Calculated properties

monoclinic Ni4 O5 Zn1 (No. 12), neutral point defect Zn_Ni (site 1 of 2), 30-atom supercell, elemental reference states | DFT-r2SCAN (remark: not the ground state) | defect formation energy: -0.9 eV
orthorhombic Bi1 Lu1 O3 (No. 62), (100)-oriented surface, 12.2 Å thin film | DFT-r2SCAN | electron affinity: 3.0 eV
monoclinic Nb1 Se6 Te2 W3 (No. 6), neutral point defect Te_Se (site 3 of 6), 24-atom supercell, elemental reference states | DFT-r2SCAN (remark: doubtful: it includes the strain energy of another functional's geometry) | defect formation energy: 0.8 eV
orthorhombic Al1 In2 Sb3 (No. 36), (100)-oriented surface, 8.9 Å thin film | DFT (LDA) (remark: doubtful: it includes the strain energy of another functional's geometry) | surface energy: 0.5 J/m2
BaHOBr (Pnma), (010) surface, 4.3 Å film | r2SCAN+rVV10 | electron affinity: 1.9 eV
Ag1 In1 Sr3, thin (001)-oriented layer, ~11 Å slab cut parallel to the {110} planes of the tetragonal parent structure | DFT-PBEsol | work function: 2.9 eV
cubic Hf3 N1 Zn3 (No. 227), point defect Sb_Hf, site fraction 1/12 | DFT-HSE06 | density of states within about 0.4 eV of the Fermi level: 0.403 states/eV per atom
In4Al4Se7S (Pm) | rev-vdW-DF2 | volume: 27 Å³/atom
BaCo6As4 (I4/mmm), (101) surface, 7.4 Å film | DFT-PBEsol | surface energy: 1.5 J/m2
D022 NbAl3 (No. 139), point defect Co_Nb, site fraction 1/9 | SCAN+rVV10 (remark: doubtful: it includes the strain energy of another functional's geometry) | substitution energy: 1.9 eV
trigonal Br6 Na1 Rb1 Te1 (No. 149), (11-20)-oriented surface, 11.0 Å thin film | DFT-HSE06 | ionization energy: 6.7 eV
rutile VO2 (P42/mnm) | LDA+U | density of states within about 0.4 eV of the Fermi level: 0.512 states/eV per atom | spin polarisation near the Fermi level: 100 % | largest spin moment on one atom: 1.139 μB
monoclinic Ca4 O5 Sr1 (No. 12) | rigid-ion Morse (force field) | lowest optical phonon at the zone centre (negative if imaginary): 121.7 cm⁻¹
monoclinic As1 Ga4 P2 Sb1 (No. 6) | MACE-MPA-0 (machine-learned potential) | volume: 24 Å³/atom
orthorhombic Cu1 O3 Y1 (No. 62), neutral point defect O_i, supercell size: 40 atoms | DFT-r2SCAN | theoretical gap between filled and empty levels: 0.094 eV | theoretical widest gap near the Fermi level: 0.230 eV
Ta8Nb5 (P-1), (100) surface, 15.7 Å film | DFT-HSE06 (remark: doubtful: it includes the strain energy of another functional's geometry) | surface energy: 2.6 J/m2
hexagonal Cu1 La3 S7 Si1 (No. 173), point defect O_S (site 2 of 3), site fraction 1/14 | r2SCAN0 | theoretical widest gap near the Fermi level: 3.897 eV | theoretical gap between filled and empty levels: 3.897 eV
cubic Nb3 Ni1 (No. 223) | DFT-r2SCAN | density of states within about 0.4 eV of the Fermi level: 1.093 states/eV per atom
MgCN2 (R-3m), Rh substituting for Mg, 1 in 16 | DFT-PBEsol | lattice constant a: 3.253 Å | lattice constant c: 14.16 Å | mean distance from the doped site to its 6 nearest neighbours: 2.175 Å | change in volume per atom: -0.408 %
YHf2N3 (P-3m1), (11-20) surface, 9.7 Å film | DFT-r2SCAN | density of states within about 0.2 eV of the Fermi level: 0.353 states/eV per atom
orthorhombic Ag1 Mg4 Y1 (No. 51), (001)-oriented surface, 15.3 Å thin film | PET-MAD-S 1.6 (machine-learned potential) | surface energy: 1.0 J/m2
Hf6InAl (P4/mmm), neutral Al-on-Hf antisite (next to 4 Al and 8 Hf), 32-atom cell | DFT-r2SCAN | density of states within about 0.4 eV of the Fermi level: 0.812 states/eV per atom
PtPd3 (I4/mmm) | mBEEF | density of states within about 0.2 eV of the Fermi level: 1.900 states/eV per atom | mean Fermi velocity: 2.679 10⁵ m/s
Sn8Bi2AsP3 (Pm) | DFT-HSE06 (remark: doubtful: it includes the strain energy of another functional's geometry) | energy of formation: 0.1 eV/atom